First-principles data

Within r²SCAN+U, NiCoFeO₄ (space group Imma) is found to have a root-mean-square displacement of nickel atoms along a at 298 K of 0.061 Å, a u_rms(Ni) along b at 298 K of 0.060 Å, an rms vibrational amplitude of nickel in the c direction at 298 K of 0.061 Å, a root-mean-square displacement of cobalt atoms along a at 298 K of 0.051 Å, a u_rms(Co) along b at 298 K of 0.054 Å and an rms vibrational amplitude of cobalt in the c direction at 298 K of 0.053 Å.
Within r²SCAN, hambergite (Be₂(BO₃)(OH)) is found to have a root-mean-square displacement of boron atoms along a at 298 K of 0.059 Å, a u_rms(B) along b at 298 K of 0.074 Å, an rms vibrational amplitude of boron in the c direction at 298 K of 0.071 Å, a root-mean-square displacement of oxygen atoms along a at 298 K of 0.069 Å, a u_rms(O) along b at 298 K of 0.084 Å and an rms vibrational amplitude of oxygen in the c direction at 298 K of 0.081 Å.
Within r²SCAN, Y₃BiO₃ (space group C2/m) is found to have a root-mean-square displacement of yttrium atoms along a at 298 K of 0.079 Å, a u_rms(Y) along b at 298 K of 0.071 Å, an rms vibrational amplitude of yttrium in the c direction at 298 K of 0.085 Å, a root-mean-square displacement of bismuth atoms along a at 298 K of 0.081 Å, a u_rms(Bi) along b at 298 K of 0.081 Å and an rms vibrational amplitude of bismuth in the c direction at 298 K of 0.085 Å.
Within r²SCAN+U, V3OF5 (space group C2/m) is found to have a root-mean-square displacement of vanadium atoms along a at 298 K of 0.070 Å, a u_rms(V) along b at 298 K of 0.085 Å, an rms vibrational amplitude of vanadium in the c direction at 298 K of 0.072 Å, a root-mean-square displacement of oxygen atoms along a at 298 K of 0.078 Å, a u_rms(O) along b at 298 K of 0.102 Å and an rms vibrational amplitude of oxygen in the c direction at 298 K of 0.076 Å.
NH₄B₃O₅ (space group C2/c) was studied in r²SCAN, where its root-mean-square displacement of boron atoms along a at 298 K equals 0.077 Å, its u_rms(B) along b at 298 K equals 0.068 Å, its rms vibrational amplitude of boron in the c direction at 298 K equals 0.074 Å, its root-mean-square displacement of oxygen atoms along a at 298 K equals 0.086 Å, its u_rms(O) along b at 298 K equals 0.077 Å and its rms vibrational amplitude of oxygen in the c direction at 298 K equals 0.086 Å.
Within r²SCAN, RhSbS₃ (space group Pnma) is found to have a root-mean-square displacement of rhodium atoms along a at 298 K of 0.072 Å, a u_rms(Rh) along b at 298 K of 0.062 Å, an rms vibrational amplitude of rhodium in the c direction at 298 K of 0.075 Å, a root-mean-square displacement of antimony atoms along a at 298 K of 0.100 Å, a u_rms(Sb) along b at 298 K of 0.089 Å and an rms vibrational amplitude of antimony in the c direction at 298 K of 0.128 Å.
Within r²SCAN, Ba₆Lu₂W₃O₁₈ (space group R-3m) is found to have an rms vibrational amplitude of barium in the c direction at 298 K of 0.086 Å, an rms vibrational amplitude of barium in a direction perpendicular to c at 298 K of 0.085 Å, an rms vibrational amplitude of lutetium in the c direction at 298 K of 0.059 Å, an rms vibrational amplitude of lutetium in a direction perpendicular to c at 298 K of 0.058 Å, an rms vibrational amplitude of tungsten in the c direction at 298 K of 0.057 Å and an rms vibrational amplitude of tungsten in a direction perpendicular to c at 298 K of 0.057 Å.
Cu₂MgO₄ (space group R3m) was studied in r²SCAN, where its rms vibrational amplitude of copper in the c direction at 298 K equals 0.071 Å, its rms vibrational amplitude of copper in a direction perpendicular to c at 298 K equals 0.066 Å, its rms vibrational amplitude of magnesium in the c direction at 298 K equals 0.073 Å, its rms vibrational amplitude of magnesium in a direction perpendicular to c at 298 K equals 0.075 Å, its rms vibrational amplitude of oxygen in the c direction at 298 K equals 0.078 Å and its rms vibrational amplitude of oxygen in a direction perpendicular to c at 298 K equals 0.078 Å.
Within r²SCAN+U, CrSnAsO6 (space group P42nm) is found to have an rms vibrational amplitude of oxygen in the c direction at 298 K of 0.058 Å and an rms vibrational amplitude of oxygen in a direction perpendicular to c at 298 K of 0.072 Å.
Sr2Bi2O5 (space group P21/m) was studied in r²SCAN, where its root-mean-square displacement of oxygen atoms along a at 298 K equals 0.118 Å, its u_rms(O) along b at 298 K equals 0.112 Å and its rms vibrational amplitude of oxygen in the c direction at 298 K equals 0.110 Å.
Ba₃Er₂Cu₂PtO₁₀ (space group C2/m) was studied in r²SCAN, where its root-mean-square displacement of copper atoms along a at 298 K equals 0.069 Å, its u_rms(Cu) along b at 298 K equals 0.069 Å, its rms vibrational amplitude of copper in the c direction at 298 K equals 0.072 Å, its root-mean-square displacement of platinum atoms along a at 298 K equals 0.056 Å, its u_rms(Pt) along b at 298 K equals 0.059 Å and its rms vibrational amplitude of platinum in the c direction at 298 K equals 0.053 Å.
zircon-type samarium arsenate was studied in r²SCAN, where its rms vibrational amplitude of samarium in the c direction at 298 K equals 0.058 Å, its rms vibrational amplitude of samarium in a direction perpendicular to c at 298 K equals 0.071 Å, its rms vibrational amplitude of arsenic in the c direction at 298 K equals 0.055 Å, its rms vibrational amplitude of arsenic in a direction perpendicular to c at 298 K equals 0.070 Å, its rms vibrational amplitude of oxygen in the c direction at 298 K equals 0.078 Å and its rms vibrational amplitude of oxygen in a direction perpendicular to c at 298 K equals 0.101 Å.
Within r²SCAN+rVV10, Ca₃SbP (space group Pmmn) is found to have a root-mean-square displacement of calcium atoms along a at 298 K of 0.106 Å, a u_rms(Ca) along b at 298 K of 0.143 Å, an rms vibrational amplitude of calcium in the c direction at 298 K of 0.108 Å, a root-mean-square displacement of antimony atoms along a at 298 K of 0.086 Å, a u_rms(Sb) along b at 298 K of 0.124 Å and an rms vibrational amplitude of antimony in the c direction at 298 K of 0.106 Å.
Within r²SCAN, AgCu₂SbSe₄ (space group I-42m) is found to have an rms vibrational amplitude of selenium in the c direction at 298 K of 0.131 Å and an rms vibrational amplitude of selenium in a direction perpendicular to c at 298 K of 0.122 Å.
Within r²SCAN, BaMnAsF (space group P4/nmm) is found to have an rms vibrational amplitude of barium in the c direction at 298 K of 0.096 Å, an rms vibrational amplitude of barium in a direction perpendicular to c at 298 K of 0.093 Å, an rms vibrational amplitude of manganese in the c direction at 298 K of 0.100 Å, an rms vibrational amplitude of manganese in a direction perpendicular to c at 298 K of 0.090 Å, an rms vibrational amplitude of arsenic in the c direction at 298 K of 0.094 Å and an rms vibrational amplitude of arsenic in a direction perpendicular to c at 298 K of 0.089 Å.
Within r²SCAN+U, Na₂Mn₃Cl₈ (space group R-3m) is found to have an rms vibrational amplitude of sodium in the c direction at 298 K of 0.152 Å, an rms vibrational amplitude of sodium in a direction perpendicular to c at 298 K of 0.168 Å, an rms vibrational amplitude of manganese in the c direction at 298 K of 0.142 Å, an rms vibrational amplitude of manganese in a direction perpendicular to c at 298 K of 0.129 Å, an rms vibrational amplitude of chlorine in the c direction at 298 K of 0.138 Å and an rms vibrational amplitude of chlorine in a direction perpendicular to c at 298 K of 0.136 Å.